Simulation summary

IrBr3 [C2/m], electrons / r2SCAN + SOC / Seebeck coefficient S at T = 300 K and doping concentration 1e+18 cm⁻³ -659 uV/K / Seebeck coefficient S at T = 300 K and doping concentration 1e+19 cm⁻³ -462 uV/K / Seebeck coefficient S at T = 300 K and doping concentration 1e+20 cm⁻³ -276 uV/K / Seebeck coefficient S at T = 300 K and doping concentration 1e+21 cm⁻³ -131 uV/K
ordered Hf₀.₈₇₅Ti₀.₁₂₅O₂ [P1], holes / r2SCAN + SOC / Seebeck coefficient S at T = 300 K and doping concentration 1e+18 cm⁻³ 624 uV/K / Seebeck coefficient S at T = 300 K and doping concentration 1e+19 cm⁻³ 427 uV/K / Seebeck coefficient S at T = 300 K and doping concentration 1e+20 cm⁻³ 242 uV/K / Seebeck coefficient S at T = 300 K and doping concentration 1e+21 cm⁻³ 111 uV/K
tetragonal YOF [P4/nmm], holes / r2SCAN + SOC / Seebeck coefficient S at T = 300 K and doping concentration 1e+18 cm⁻³ 773 uV/K / Seebeck coefficient S at T = 300 K and doping concentration 1e+19 cm⁻³ 575 uV/K / Seebeck coefficient S at T = 300 K and doping concentration 1e+20 cm⁻³ 377 uV/K / Seebeck coefficient S at T = 300 K and doping concentration 1e+21 cm⁻³ 185 uV/K
AuCaAs [P6₃/mmc], holes / r2SCAN + SOC (remark: The undoped crystal's own electrons and holes change the coefficient by 10 μV/K or more up to 10²⁰ per cm³ at 300 K, up to 10²⁰ at 600 K and up to 10²⁰ at 900 K, and the second set's often at heavier doping and lower temperature too. Those values hang on the overlap, and on giving electrons and holes the same relaxation time. r2SCAN can close a real gap) / Seebeck coefficient S at T = 300 K and doping concentration 1e+18 cm⁻³ 30 uV/K / Seebeck coefficient S at T = 300 K and doping concentration 1e+19 cm⁻³ 30 uV/K / Seebeck coefficient S at T = 300 K and doping concentration 1e+20 cm⁻³ 21 uV/K / Seebeck coefficient S at T = 300 K and doping concentration 1e+21 cm⁻³ 14 uV/K
Ga₅CuS₈ [P4̄2m], electrons / HSE06 + SOC / Seebeck coefficient S at T = 300 K and doping concentration 1e+18 cm⁻³ -310 uV/K / Seebeck coefficient S at T = 300 K and doping concentration 1e+19 cm⁻³ -134 uV/K / Seebeck coefficient S at T = 300 K and doping concentration 1e+20 cm⁻³ -56 uV/K
antimony telluride [C2/m], electrons / HSE06 + SOC / Seebeck coefficient S at T = 300 K and doping concentration 1e+18 cm⁻³ -377 uV/K / Seebeck coefficient S at T = 300 K and doping concentration 1e+19 cm⁻³ -202 uV/K / Seebeck coefficient S at T = 300 K and doping concentration 1e+20 cm⁻³ -72 uV/K / Seebeck coefficient S at T = 300 K and doping concentration 1e+21 cm⁻³ -22 uV/K
BeGeN₂ [Pna2₁], holes / r2SCAN + SOC / Seebeck coefficient S at T = 300 K and doping concentration 1e+18 cm⁻³ 562 uV/K / Seebeck coefficient S at T = 300 K and doping concentration 1e+19 cm⁻³ 368 uV/K / Seebeck coefficient S at T = 300 K and doping concentration 1e+20 cm⁻³ 199 uV/K / Seebeck coefficient S at T = 300 K and doping concentration 1e+21 cm⁻³ 81 uV/K
ScAs3O9 [Cc], holes / HSE06 + SOC (remark: The holes are so heavy that they may hop rather than move in bands, which the calculation assumes) / Seebeck coefficient S at T = 300 K and doping concentration 1e+18 cm⁻³ 724 uV/K / Seebeck coefficient S at T = 300 K and doping concentration 1e+19 cm⁻³ 526 uV/K / Seebeck coefficient S at T = 300 K and doping concentration 1e+20 cm⁻³ 328 uV/K / Seebeck coefficient S at T = 300 K and doping concentration 1e+21 cm⁻³ 131 uV/K
AlMg₁₄CuO₁₆ [P4/mmm], electrons / r2SCAN + SOC (remark: The undoped crystal's own electrons and holes change the coefficient by 10 μV/K or more up to 10¹⁸ per cm³ at 900 K, and the second set's often at heavier doping and lower temperature too. Those values hang on the gap, and on giving electrons and holes the same relaxation time. r2SCAN usually makes a gap too narrow. HSE06 gives these bands a gap of 2.36 eV) / Seebeck coefficient S at T = 300 K and doping concentration 1e+18 cm⁻³ -362 uV/K / Seebeck coefficient S at T = 300 K and doping concentration 1e+19 cm⁻³ -176 uV/K / Seebeck coefficient S at T = 300 K and doping concentration 1e+20 cm⁻³ -51 uV/K
barium indate [Ima2], electrons / HSE06 + SOC / Seebeck coefficient S at T = 300 K and doping concentration 1e+18 cm⁻³ -334 uV/K / Seebeck coefficient S at T = 300 K and doping concentration 1e+19 cm⁻³ -152 uV/K / Seebeck coefficient S at T = 300 K and doping concentration 1e+20 cm⁻³ -41 uV/K
ordered RuAs₁.₅P₀.₅ [Pm], holes / r2SCAN + SOC (remark: The undoped crystal's own electrons and holes change the coefficient by 10 μV/K or more up to 10¹⁸ per cm³ at 600 K and up to 10²⁰ at 900 K, and the second set's often at heavier doping and lower temperature too. Those values hang on the gap, and on giving electrons and holes the same relaxation time. r2SCAN usually makes a gap too narrow. HSE06 gives these bands a gap of 0.84 eV) / Seebeck coefficient S at T = 300 K and doping concentration 1e+18 cm⁻³ 435 uV/K / Seebeck coefficient S at T = 300 K and doping concentration 1e+19 cm⁻³ 251 uV/K / Seebeck coefficient S at T = 300 K and doping concentration 1e+20 cm⁻³ 132 uV/K / Seebeck coefficient S at T = 300 K and doping concentration 1e+21 cm⁻³ 70 uV/K
CBBF [R32], holes / HSE06 + SOC / Seebeck coefficient S at T = 300 K and doping concentration 1e+18 cm⁻³ 711 uV/K / Seebeck coefficient S at T = 300 K and doping concentration 1e+19 cm⁻³ 513 uV/K / Seebeck coefficient S at T = 300 K and doping concentration 1e+20 cm⁻³ 316 uV/K / Seebeck coefficient S at T = 300 K and doping concentration 1e+21 cm⁻³ 126 uV/K
Ag2SnTe3 [Cmc21], holes / HSE06 + SOC / Seebeck coefficient S at T = 300 K and doping concentration 1e+18 cm⁻³ 398 uV/K / Seebeck coefficient S at T = 300 K and doping concentration 1e+19 cm⁻³ 218 uV/K / Seebeck coefficient S at T = 300 K and doping concentration 1e+20 cm⁻³ 93 uV/K / Seebeck coefficient S at T = 300 K and doping concentration 1e+21 cm⁻³ 30 uV/K
InGeO₃ [C2/c], holes / HSE06 + SOC / Seebeck coefficient S at T = 300 K and doping concentration 1e+18 cm⁻³ 626 uV/K / Seebeck coefficient S at T = 300 K and doping concentration 1e+19 cm⁻³ 428 uV/K / Seebeck coefficient S at T = 300 K and doping concentration 1e+20 cm⁻³ 240 uV/K / Seebeck coefficient S at T = 300 K and doping concentration 1e+21 cm⁻³ 102 uV/K
ordered ZnSe₀.₈S₀.₂ [R3m], holes / HSE06 + SOC / Seebeck coefficient S at T = 300 K and doping concentration 1e+18 cm⁻³ 432 uV/K / Seebeck coefficient S at T = 300 K and doping concentration 1e+19 cm⁻³ 242 uV/K / Seebeck coefficient S at T = 300 K and doping concentration 1e+20 cm⁻³ 98 uV/K / Seebeck coefficient S at T = 300 K and doping concentration 1e+21 cm⁻³ 40 uV/K
TbTlTe₂ [R3̄m], holes / DFT-HSE06 / Seebeck coefficient S at T = 300 K and doping concentration 1e+18 cm⁻³ 288 uV/K / Seebeck coefficient S at T = 300 K and doping concentration 1e+19 cm⁻³ 117 uV/K / Seebeck coefficient S at T = 300 K and doping concentration 1e+20 cm⁻³ 33 uV/K
SnInAuSe₃ [Cmcm], electrons / r2SCAN + SOC (remark: The undoped crystal's own electrons and holes change the coefficient by 10 μV/K or more up to 10¹⁹ per cm³ at 600 K and up to 10¹⁹ at 900 K, and the second set's often at heavier doping and lower temperature too. Those values hang on the gap, and on giving electrons and holes the same relaxation time. r2SCAN usually makes a gap too narrow. HSE06 gives these bands a gap of 0.63 eV) / Seebeck coefficient S at T = 300 K and doping concentration 1e+18 cm⁻³ -460 uV/K / Seebeck coefficient S at T = 300 K and doping concentration 1e+19 cm⁻³ -269 uV/K / Seebeck coefficient S at T = 300 K and doping concentration 1e+20 cm⁻³ -117 uV/K / Seebeck coefficient S at T = 300 K and doping concentration 1e+21 cm⁻³ -30 uV/K
Mg4SnGe [R-3m], electrons / r2SCAN + SOC (remark: The undoped crystal's own electrons and holes change the coefficient by 10 μV/K or more up to 10¹⁹ per cm³ at 300 K, up to 10¹⁹ at 600 K and up to 10²⁰ at 900 K, and the second set's often at heavier doping and lower temperature too. Those values hang on the gap, and on giving electrons and holes the same relaxation time. r2SCAN usually makes a gap too narrow. HSE06 gives these bands a gap of 0.13 eV) / Seebeck coefficient S at T = 300 K and doping concentration 1e+18 cm⁻³ -113 uV/K / Seebeck coefficient S at T = 300 K and doping concentration 1e+19 cm⁻³ -222 uV/K / Seebeck coefficient S at T = 300 K and doping concentration 1e+20 cm⁻³ -101 uV/K / Seebeck coefficient S at T = 300 K and doping concentration 1e+21 cm⁻³ -44 uV/K
yttrium sesquichloride [C2/m], holes / HSE06 + SOC (remark: The holes are so heavy that they may hop rather than move in bands, which the calculation assumes) / Seebeck coefficient S at T = 300 K and doping concentration 1e+18 cm⁻³ 737 uV/K / Seebeck coefficient S at T = 300 K and doping concentration 1e+19 cm⁻³ 539 uV/K / Seebeck coefficient S at T = 300 K and doping concentration 1e+20 cm⁻³ 341 uV/K / Seebeck coefficient S at T = 300 K and doping concentration 1e+21 cm⁻³ 146 uV/K
rock salt rubidium chloride [Fm3̄m], electrons / r2SCAN + SOC / Seebeck coefficient S at T = 300 K and doping concentration 1e+18 cm⁻³ -385 uV/K / Seebeck coefficient S at T = 300 K and doping concentration 1e+19 cm⁻³ -196 uV/K / Seebeck coefficient S at T = 300 K and doping concentration 1e+20 cm⁻³ -60 uV/K
NiZrGe half-Heusler, holes / r2SCAN + SOC (remark: The undoped crystal's own electrons and holes change the coefficient by 10 μV/K or more up to 10¹⁸ per cm³ at 600 K and up to 10¹⁹ at 900 K, and the second set's often at heavier doping and lower temperature too. Those values, of which some even have their sign reversed, hang on the gap, and on giving electrons and holes the same relaxation time. HSE06 gives these bands a gap of 0.82 eV) / Seebeck coefficient S at T = 300 K and doping concentration 1e+18 cm⁻³ 626 uV/K / Seebeck coefficient S at T = 300 K and doping concentration 1e+19 cm⁻³ 428 uV/K / Seebeck coefficient S at T = 300 K and doping concentration 1e+20 cm⁻³ 235 uV/K / Seebeck coefficient S at T = 300 K and doping concentration 1e+21 cm⁻³ 76 uV/K
Ca3VN3 [Cmcm], electrons / HSE06 + SOC / Seebeck coefficient S at T = 300 K and doping concentration 1e+18 cm⁻³ -654 uV/K / Seebeck coefficient S at T = 300 K and doping concentration 1e+19 cm⁻³ -456 uV/K / Seebeck coefficient S at T = 300 K and doping concentration 1e+20 cm⁻³ -262 uV/K / Seebeck coefficient S at T = 300 K and doping concentration 1e+21 cm⁻³ -105 uV/K
CdAg₂SiSe₂S₂ [Fmm2], holes / HSE06 + SOC / Seebeck coefficient S at T = 300 K and doping concentration 1e+18 cm⁻³ 542 uV/K / Seebeck coefficient S at T = 300 K and doping concentration 1e+19 cm⁻³ 346 uV/K / Seebeck coefficient S at T = 300 K and doping concentration 1e+20 cm⁻³ 168 uV/K / Seebeck coefficient S at T = 300 K and doping concentration 1e+21 cm⁻³ 55 uV/K
Ba2AgSi3 [Fddd], electrons / r2SCAN + SOC (remark: The undoped crystal's own electrons and holes change the coefficient by 10 μV/K or more up to 10¹⁹ per cm³ at 300 K, up to 10²⁰ at 600 K and up to 10²⁰ at 900 K, and the second set's often at heavier doping and lower temperature too. Those values hang on the gap, and on giving electrons and holes the same relaxation time. r2SCAN usually makes a gap too narrow. HSE06 gives these bands a gap of 0.17 eV) / Seebeck coefficient S at T = 300 K and doping concentration 1e+18 cm⁻³ -17 uV/K / Seebeck coefficient S at T = 300 K and doping concentration 1e+19 cm⁻³ -126 uV/K / Seebeck coefficient S at T = 300 K and doping concentration 1e+20 cm⁻³ -161 uV/K / Seebeck coefficient S at T = 300 K and doping concentration 1e+21 cm⁻³ -50 uV/K